Simulation summary

formula & symmetry & system & functional & remark & result \\
\hline
F-modified H-Si(111) (originally one H on each top Si, 2.6 F/nm² in place of H) & - & recoil ejection of SiF from the surface, single trajectory, recoil energy 7.678 eV, whole SiF group kicked along the outward surface normal, 3 Si–Si bonds to the surface, group's Si atom 1.62 Å below the topmost atom, 1.15 nm² cell, 0 K & r2SCAN molecular dynamics & - & largest displacement in the slab (as the SiF comes clear) 0.15 Å \\
alpha-quartz SiO2 & P3221, No. 154 & N-H pair (N_O–H_i), charge 0, atom: O with 2 Si at 1.62 Å, 2.3 Å from the defect & r2SCAN ΔSCF & such values missed their lab check & core-level O 1s binding-energy shift (relative to the perfect crystal) 0.15 eV; initial-state part of the O 1s shift (relative to the perfect crystal) 0.22 eV; final-state (screening) part of the O 1s shift (relative to the perfect crystal) -0.07 eV \\
amorphous In-Ga-Zn-O (In:Ga:Zn = 1:3:6) & - & Zn atom (bonded to 4 O; 3.36 Å from the defect) at an O vacancy (charge +2; the missing O was bonded to 1 Ga and 3 Zn; nearest metals Zn at 2.2 Å, Ga at 2.5 Å, Zn at 2.6 Å, Zn at 2.7 Å and Zn at 3.4 Å) & DFT (r2SCAN) & not checked against measurements; a learned potential made the glass; without the cell's charged background, about 0.2 eV higher per unit of positive charge; with the core hole its sign may differ & initial-state Zn 1s binding-energy shift (relative to its element's mean in the defect-free film) 0.05 eV; initial-state Zn 1s binding-energy shift (relative to the same atom without the defect) 0.14 eV \\
SiClCH3* on Si-terminated C54-TiSi2(111) & - & - & rev-vdW-DF2 & this method missed its lab check & formation energy (against CH4(g), SiH4(g), HCl(g) and H2(g)) -1.14 eV \\
interstitial oxygen in amorphous indium gallium zinc oxide (In:Ga:Zn = 3:2:1) & - & at a site where it rests at charge 0 as a peroxide ion, with O bonded to In at 2.15 Å, Zn at 2.17 Å, In at 2.55 Å, and O bonded to Ga at 1.88 Å, Zn at 2.19 Å & hybrid DFT (HSE06) & a learned potential made the glass; not checked against measurements, and a related check on crystals missed; a single hole may be bound too weakly; one site in one model & effective correlation energy U -0.72 eV \\
P21/c monoclinic phase of HfO2 with Sc dopants at 12.5% of cation sites and charge-neutralizing O vacancies at 3.12% of sites & - & epitaxially strained to the (111) plane of the polar phase at +2% biaxial strain, in its own lowest-energy orientation, single Hf28Sc4O62 SQS & DFT (PBEsol) & not checked against measurements & mean static permittivity (at fixed strain) 18.9; static permittivity normal to the film (at fixed strain, with its long axis at about 55° to the film's normal, its twofold axis at about 55° to the film's normal and the normal within its obtuse angle) 20.1; mean optical permittivity 5.02; lowest principal static permittivity (at fixed strain) 16.1; middle principal static permittivity (at fixed strain) 20.3; highest principal static permittivity (at fixed strain) 20.3 \\
amorphous In-Ga-Zn-O (In:Ga:Zn = 1:1:4) & - & O atom (neighbours Ga at 1.80 Å (which has 4 O), Zn at 1.88 Å (4 O), Zn at 1.96 Å (4 O); 2.3 Å from the defect) at interstitial H (charge 0; as H on metal; nearest metals Zn at 1.8 Å, Zn at 2.1 Å, Ga at 2.4 Å, Zn at 2.4 Å and Zn at 2.9 Å) & HSE06 on r2SCAN geometries & a learned potential made the glass; this form is never the stable one in HSE06 & isotropic ¹⁷O hyperfine coupling -58.2 MHz; principal ¹⁷O hyperfine value (smallest in size) -38.7 MHz; principal ¹⁷O hyperfine value (middle in size) -39.3 MHz; principal ¹⁷O hyperfine value (largest in size) -96.5 MHz \\
gas-phase dissociative electron attachment e⁻ + AcOMe → OAc⁻ + CH3 & - & parent molecule: methyl acetate & PBE0-D3(BJ)//ωB97X-D3(BJ) & not checked against measurements & thermochemical threshold energy at 0 K 0.52 eV \\